Simulation summary

Q: What does rev-vdW-DF2 give for W2NCl8 (P-1) (-1% biaxial strain in the (001) plane)?
A: The longest distance from Cl to its first shell of neighbours is 2.650 Å and the strain normal to the (001) plane is 0.316 %.

Task: estimate the PBEsol result for IrRh2Al (P4/mmm) (remark: doubtful).
Answer: lattice constant c 7.296 Å

Task: estimate the PBEsol result for KFeZr2O6 (Amm2, orthorhombic) (remark: not the ground state).
Answer: density 4.442 g/cm³, mean distance to the nearest neighbour 2.066 Å, lattice constant a 8.151 Å, lattice constant b 5.674 Å, lattice constant c 6.035 Å and mean distance from the Fe site to its first shell of neighbours 1.834 Å

Task: estimate the LDA result for SiGe7 (Pmm2) (+0.75% shear strain between [100] and [010]).
Answer: lowest optical phonon at the zone centre (negative if imaginary) 77.00 cm⁻¹